DFT results

Within DFT-r2SCAN, Na8Zr18N27 (space group P-3m1) is found to have a heat of formation of -1.57 eV/atom. Se1 Si1 Te1 Zr2 (space group No. 129) was studied in DFT-r2SCAN, where its heat of formation equals -1.14 eV/atom. Ge3 Th4 (space group No. 220) was studied in DFT-r2SCAN, where its heat of formation equals -0.76 eV/atom. Within DFT-r2SCAN, Al1 Sc5 (space group No. 187) is found to have a heat of formation of -0.05 eV/atom. antiperovskite La3SnN was studied in r2SCAN+rVV10, where its heat of formation equals -1.19 eV/atom. Ca1 H6 N2 O6 P2 (space group No. 14) was studied in r2SCAN+rVV10, where its heat of formation equals -1.68 eV/atom. Co2 Se3 (space group No. 60) was studied in optB88-vdW, where its heat of formation equals -0.29 eV/atom. Be8 Cu2 Pt1 Zn1 (space group No. 115) was studied in DFT-r2SCAN, where its heat of formation equals -0.27 eV/atom. Cd3 Cl1 H1 S3 Se1 Zn1 (space group No. 11) was studied in HSE06+D3, where its heat of formation equals -0.74 eV/atom. Li3InGa2O6 (space group C2/m) was studied in r2SCAN+rVV10, where its heat of formation equals -2.13 eV/atom. Within DFT-PBEsol, C15 ZrFe2 (space group Fd-3m) is found to have a heat of formation of -0.29 eV/atom. Measurements on it find a formation enthalpy of -75 kJ/mol. B1 Br6 I2 Nd1 Y1 (space group No. 1) was studied in DFT-r2SCAN, where its heat of formation equals -1.57 eV/atom.